{"formula": "TaMoC2 (11-20)", "sg": "P-6m2, hexagonal", "case": "t_film = 4.4 Å", "xc": "DFT-LDA", "N(E) within ~0.2 eV of EF [states/eV per atom]": 0.652}
{"formula": "MgHg2Zn3S6", "sg": "Cm, monoclinic", "case": "neutral S monovacancy (site 5 of 6), supercell size: 24 atoms, reference: pure elements", "xc": "SevenNet-0 (machine-learned potential)", "defect formation enthalpy ΔHf [eV]": 1.7}
{"formula": "TaNbN2 (11-20)", "sg": "P-6m2, hexagonal", "case": "t_film = 4.4 Å", "xc": "DFT (PBE)", "remark": "doubtful: it includes the strain energy of another functional's geometry", "surface formation energy [J/m2]": 2.8}
{"formula": "B2NP", "sg": "P3m1, trigonal", "xc": "DFT (PBE)", "a-axis lattice constant [Å]": 2.897, "cell parameter along the c axis [Å]": 4.871, "D_calc [g/cm^3]": 3.124, "mean nearest-neighbour (NN) spacing [Å]": 1.700, "mean interatomic distance between phosphorus and its 4 nearest neighbouring atoms [Å]": 1.884}
{"formula": "Mo3SnTe8", "sg": "Pm, monoclinic", "case": "2D sheet, 2-layer slab", "xc": "PBE+D3(BJ)", "N(E) within ~0.2 eV of EF [states/eV per atom]": 0.472}
{"formula": "SnSi7C6Ge2", "sg": "Pm, monoclinic", "case": "neutral Sn antisite on the Si site (site 7 of 7), periodic cell with 32 atoms", "xc": "DFT-LDA", "N(E) within ~0.4 eV of EF [states/eV per atom]": 0.103}
{"formula": "ferroelectric sodium nitrite", "case": "substitutional Se on the N site, sublattice concentration 1/8", "xc": "MACE-MPA-0 (machine-learned potential)", "substitution energy E_sub [eV]": -0.2}
{"formula": "Si4Ge3C", "sg": "P-43m, cubic", "case": "substitutional P on the Ge site, sublattice concentration 1/24", "xc": "DFT-LDA", "N(E) within ~0.4 eV of EF [states/eV per atom]": 0.118}